The Ga-N pair (Ga_Zr–N_O) in monoclinic O2Zr (charge +3, spin 1/2, on the O site with 3 Zr at a mean 2.09 Å, about C1 symmetry, nucleus: Zr with 7 O at 2.07 to 2.31 Å, 3.26 Å from the atom with the most spin) was studied in PBEsol on HSE06 geometries (remark: the isotropic part lacks core polarization), where its Zr-91 spin-dipolar hyperfine constant A_dip (A∥ = A_iso + 2A_dip) equals -3.81 MHz.